Calculated properties

Calculations on holes in MgAg<sub>2</sub>SiSe<sub>4</sub> in I-42m with r2SCAN + spin-orbit coupling yield a highest power factor over relaxation time (300 K) of 15 ×10¹⁰ W/(m K² s), a highest power factor over relaxation time (600 K) of 33 ×10¹⁰ W/(m K² s) and a highest power factor over relaxation time (900 K) of 44 ×10¹⁰ W/(m K² s).
Calculations on electrons in Cd2OS in I-42d with HSE06 + spin-orbit coupling yield a Seebeck coefficient at 300 K (doping 1e+18 per cm³) of -257 μV/K, a Seebeck coefficient at 300 K (doping 1e+19 per cm³) of -96 μV/K and a Seebeck coefficient at 300 K (doping 1e+20 per cm³) of -26 μV/K.
With HSE06 + spin-orbit coupling, we obtain for electrons in scheelite-type ReAgO<sub>4</sub> a Seebeck coefficient at 300 K (doping 1e+18 per cm³) of -580 μV/K, a Seebeck coefficient at 300 K (doping 1e+19 per cm³) of -383 μV/K, a Seebeck coefficient at 300 K (doping 1e+20 per cm³) of -195 μV/K and a Seebeck coefficient at 300 K (doping 1e+21 per cm³) of -52 μV/K.
Calculations on GaNa<sub>3</sub>S<sub>3</sub> in P2<sub>1</sub>/c with r²SCAN yield a rms displacement along one axis at 298 K (Na) of 0.166 Å, a rms displacement along one axis at 298 K (Ga) of 0.120 Å and a rms displacement along one axis at 298 K (S) of 0.145 Å.
With r2SCAN+rVV10, we obtain for Cs<sub>2</sub>GeS<sub>4</sub> in C2/m a mean on site force constant (Cs) of 28 N/m, a mean on site force constant (Ge) of 274 N/m and a mean on site force constant (S) of 130 N/m.
With r²SCAN, we obtain for CuZrSi in Pnma a highest mode slope of 4.1 cm-1/GPa, a highest mode Gruneisen parameter of 1.68, a least Gruneisen parameter of modes from 50 cm-1 of 1.3 and a bulk modulus of 155 GPa.
With r2SCAN+U, we obtain for NiSr<sub>2</sub>TeO<sub>6</sub> in P2<sub>1</sub>/c (T/K = 600) a lattice thermal conductivity (a) of 1.4 W/(m K), a lattice thermal conductivity (b) of 1.4 W/(m K) and a lattice thermal conductivity (c) of 1.3 W/(m K).
Calculations on LuSeO<sub>3</sub>Cl in Pnma with r²SCAN yield a rms displacement at 298 K (Cl, a) of 0.123 Å, a rms displacement at 298 K (Cl, b) of 0.171 Å, a rms displacement at 298 K (Cl, c) of 0.114 Å, a rms displacement at 298 K (O, a) of 0.131 Å, a rms displacement at 298 K (O, b) of 0.107 Å and a rms displacement at 298 K (O, c) of 0.120 Å.
Calculations on IrCoZnO<sub>6</sub> in P-31c with r2SCAN+U (remark: without LO-TO splitting) yield a top optical phonon of 716 cm-1.
Calculations on LaMg2Cu9 in P63/mmc with r²SCAN yield a plasma energy (a) of 3.4 eV and a plasma energy (c) of 4.7 eV.
Calculations on electrons in CaN<sub>6</sub> in Fddd with r2SCAN + spin-orbit coupling yield a Seebeck coefficient at 300 K (doping 1e+18 per cm³) of -493 μV/K, a Seebeck coefficient at 300 K (doping 1e+19 per cm³) of -298 μV/K, a Seebeck coefficient at 300 K (doping 1e+20 per cm³) of -125 μV/K and a Seebeck coefficient at 300 K (doping 1e+21 per cm³) of -53 μV/K.
With r2SCAN + spin-orbit coupling, we obtain for electrons in VBO<sub>4</sub> in I-4 (remark: The electrons are so heavy that they may hop rather than move in bands, which the calculation assumes) a Seebeck coefficient at 900 K (doping 1e+18 per cm³) of -871 μV/K, a Seebeck coefficient at 900 K (doping 1e+19 per cm³) of -672 μV/K, a Seebeck coefficient at 900 K (doping 1e+20 per cm³) of -474 μV/K and a Seebeck coefficient at 900 K (doping 1e+21 per cm³) of -274 μV/K.
Calculations on Ca<sub>3</sub>P<sub>4</sub> in Fdd2 (T/K = 300) with r²SCAN yield a cubic forces at classical thermal displacements percent of harmonic of 20, a four phonon percent of heat carrying phonons scattering of 5 and a tunnelling percent of conductivity of 7.
Calculations on SrCaMgBi2 in Cmc21 (at 300 K) with r2SCAN+rVV10 yield a median free path (heat carriers) of 30 nm, a median speed (heat carriers) of 1.8 km/s and a median lifetime (heat carriers) of 16 ps.
Calculations on tetragonal chalcocite (Cu<sub>2</sub>S) with r²SCAN (remark: without LO-TO splitting) yield a top optical phonon of 324 cm-1.
With r2SCAN and r2SCAN+rVV10, we obtain for W2Se3S in P-6m2 an electronic permittivity of 11.5, an ionic permittivity of 0.11, a refractive index of 3.40, a birefringence of 1.299, a reflectance below the gap of 0.297 and an electronic polarisability of 22.3 Å³ per formula unit.